formula, space group, case, theory, remark, formation energy [eV per atom]
trigonal Al6CuPt3, P3m1, -, DFT (LDA), doubtful: it includes the strain energy of another functional's geometry, -0.83
orthorhombic GaCu2BSe2S2, Ama2, -, DFT-r2SCAN, -, -0.42
monoclinic Cu3Ag4, C2/m, -, DFT-HSE06, doubtful: it includes the strain energy of another functional's geometry, 0.06
trigonal Al3PtIrW3, P3, -, r²SCAN+SOC, doubtful: it includes the strain energy of another functional's geometry, -0.13
Hf3ZrIn3, P63/m, -, r²SCAN+SOC, doubtful: it includes the strain energy of another functional's geometry, -0.21
La6ZnBi2, P-62m, -, DFT-HSE06, doubtful: it includes the strain energy of another functional's geometry, -0.64
LiAgAl2Se4, I-4, -, DFT (LDA), doubtful: it includes the strain energy of another functional's geometry, -0.82
tetragonal NbCs2SeCl5, I4mm, -, PET-OMAD-S+D3(BJ) (machine-learned potential), -, -1.67
orthorhombic ReVW2S8, Imm2, -, rVV10, -, -0.88
tetragonal Pd4ScAs2, P42/mnm, -, DFT-r2SCAN, -, -0.65
monoclinic SnMg3STe3, Cm, -, PET-MAD-S 1.6 (machine-learned potential), -, -0.89
cubic CuNaKRbF6, F-43m, -, DFT-PBEsol, -, -2.29
Bi3SbSeTe5, Imm2, -, DFT-PBEsol, -, -0.07
orthorhombic SnCr2Nb6, Imm2, -, DFT-r2SCAN, doubtful: the reference from which the result counts may be unsound, 0.09
Ag2In2GeO6, C2/m, -, SevenNet-0 (machine-learned potential), -, -1.21
monoclinic In3Au3S3TeSe2, Cm, -, GAM, doubtful: this method may have relaxed the cell to another structure than the given one, -0.17
monoclinic Sn3Pb3Te2Se4, Cm, -, DFT-PBEsol, -, -0.42
rhombohedral NbZr3Se8, R-3m, "2D sheet, layer count 1", rev-vdW-DF2, -, -1.12
orthorhombic Ni2CoW2Si4, Imm2, -, vdW-DF2, -, 0.12
monoclinic TaGaSrO5, C2/c, -, DFT-r2SCAN, -, -2.95
YSc5Ni2Zn4, C2/m, -, DFT-r2SCAN, -, -0.42
NbVSi, Pnma, -, DFT-PBEsol, -, -0.70
monoclinic Ga5CuPd6, P2/m, -, DFT-PBEsol, -, -0.57
monoclinic ordered Zr0.5Ti0.5Ni2Te3, Pm, -, BEEF-vdW, -, -0.49